CdGaGeInN4 (No. 82) ([100] axis strained uniaxially by -3%) was studied in r²SCAN, where its electron band mass equals 0.11 m_0.

Within WC, LiSbSr (No. 194) is found to have an electron band mass of 0.31 m_0.

Within rVV10, InS2Sb (No. 160) (remark: doubtful) is found to have an electron band mass of 0.35 m_0.

ordered Tl2CTe2.5Se0.5 (No. 5) was studied in vdW-DF, where its electron band mass equals 0.69 m_0.

C2H4N2Te2 (P21/c) was studied in HSE06+D3, where its electron band mass equals 1.05 m_0.

Within r²SCAN, ordered Ga2CS0.5Se0.5 (No. 82) is found to have an electron band mass of 0.30 m_0.

GeO8S2Sr (No. 166) was studied in GGA-PBEsol, where its electron band mass equals 1.09 m_0.

AgCs4Li3Te8Ti2 (No. 5) ((001) in-plane biaxial strain of +1%) was studied in r²SCAN, where its electron band mass equals 2.02 m_0.

Within revTPSS, yttrium orthotantalate (YTaO4) (No. 36) is found to have an electron band mass of 1.56 m_0.

Within rev-vdW-DF2, CSe2 (P42/mnm) (+2.25% shear strain between [110] and [001]) is found to have an electron band mass of 1.24 m_0.

Within GLLB-SC, beta-trigermanium tetranitride (No. 176) is found to have an electron band mass of 0.26 m_0.

C17H22B10 (No. 2) (under 2 GPa pressure) was studied in HSE06+D3, where its electron band mass equals 3.29 m_0.

Hf3S7SeSn (No. 156) was studied in rev-vdW-DF2, where its electron band mass equals 0.55 m_0.

barium metatitanate (BaTiO3) (No. 38) was studied in PBEsol+D3(BJ)-ATM, where its electron band mass equals 0.63 m_0. When BaTiO3 (phase not stated) is measured, the electron mass is 10 m_e (smallest effective mass, slightly oxygen-deficient).

C5H4N2O2 (No. 11) (under 1 GPa pressure) was studied in r²SCAN+D3(BJ) (remark: doubtful), where its electron band mass equals 2.86 m_0.

Within r²SCAN, Rb2PbTe2 (Ibam) (remark: doubtful) is found to have an electron band mass of 0.93 m_0.

Within GGA-PBEsol, O6SbSrTa (No. 149) is found to have an electron band mass of 0.55 m_0.

AgAlIn4Se8 (No. 111) was studied in HSE, where its electron band mass equals 0.17 m_0.

BaGe3Te4 (No. 6) ((100) in-plane biaxial strain of +1.5%) was studied in GGA-PBEsol (remark: doubtful), where its electron band mass equals 0.44 m_0.

Within AK13, ordered Zn0.5Hg0.5Se0.25Te0.75 (No. 156) is found to have an electron band mass of 0.09 m_0.

Within r²SCAN+D4, sulfurous oxychloride (SOCl2) (No. 11) (remark: doubtful) is found to have an electron band mass of 2.46 m_0.

CdHg4MgS6 (No. 8) (+1.6% uniaxial deformation along [100], cell otherwise fixed) was studied in r²SCAN, where its electron band mass equals 0.10 m_0.

Within GGA-PBEsol, Rb3NbSe3Te (Cmc21) (Cm order with 40% unlike pairs) is found to have an electron band mass of 1.03 m_0.

cesium bisulfide (CsHS) (No. 11) (fixed CsHSe cell) was studied in vdW-DF2, where its electron band mass equals 0.38 m_0.

Within PBEsol+D3, defect chalcopyrite HgIn2Te4 is found to have an electron band mass of 0.05 m_0.

NaLiZnS2 (P3m1) (+1.5% biaxial strain in the (0001) plane) was studied in GGA-PBEsol, where its electron band mass equals 0.20 m_0.

Within GGA-PBEsol, BaBrCaP (No. 166) is found to have an electron band mass of 0.67 m_0.

Within GLLB-SC, HfZr2Se6 (P-31c) (+1% biaxial strain in the (0001) plane) is found to have an electron band mass of 0.58 m_0.

ZrTi2Pt3Si3 (P3m1) (-1% biaxial strain in the (0001) plane) was studied in HLE16, where its electron band mass equals 0.46 m_0.

Within DFT-LDA, Au2Se2Sr (No. 15) is found to have an electron band mass of 0.24 m_0.

Ba4Ta2O9 (P63/m) (at 12 GPa) was studied in GGA-PBEsol (remark: doubtful), where its electron band mass equals 1.06 m_0.

Within optB88-vdW, thallous nitrite (TlNO2) (No. 152) ((0001) in-plane biaxial strain of -2.4%) is found to have an electron band mass of 1.01 m_0.